DFT results

compound & space group & system & method & remark & energy of substitution [eV] \\
\hline
La4 Ni3 O8 & I4/mmm & phosphorus incorporated on the nickel sublattice (site 2 of 2), 1 in 6 & HSE06 hybrid DFT & doubtful: it includes the strain energy of another functional's geometry & -2.04 \\